Simulation summary

1. InAuCs2H6 [Cm]: PET-OMat-S (machine-learned potential) (remark: without LO-TO splitting) ω_max(Γ) 2025 cm-1